DFT results

an extra Ir atom in phosphosilicate glass with one P to eight Si, charge -1, mean over cells' lowest sites by r²SCAN (remark: the glass is a bond-switching model) => q_Bader(Ir) -0.41 e, total spin magnetic moment 0.0 Bohr magnetons